First-principles data

| compound | theory | Gibbs energy of reaction at 298 K and 1 bar [kJ/mol] | Gibbs energy of reaction at 500 K and 1 bar [kJ/mol] | Gibbs energy of reaction at 700 K and 1 bar [kJ/mol] |
|---|---|---|---|---|
| gas-phase reaction [AlMe2Et]2 → 2 AlMe2Et | ωB97M-V//PBE0-D3(BJ) | 19 | -27 | -72 |